Computed values

orthorhombic RhAlLa₂O₆ [#26] by DFT (r2SCAN) => magnetic moment 0.00 μB/atom
tetragonal Sc₂CaBaO₅ [#123] by hybrid DFT (HSE06) => magnetic moment 0.00 μB/atom